Simulation summary

GeC7 (P-43m) was studied in WC (remark: doubtful: it includes the strain energy of another functional's geometry), where its energy of mixing from C and Ge in the Fd-3m structure equals 703.3 meV/atom.
cubic Ge5C3 (No. 215) was studied in WC (remark: doubtful: it includes the strain energy of another functional's geometry), where its energy of mixing from C and Ge in the Fd-3m structure equals 605.8 meV/atom.
Within AM05, 3C-GeC is found to have an energy of mixing from C and Ge in the Fd-3m structure of 417.3 meV/atom.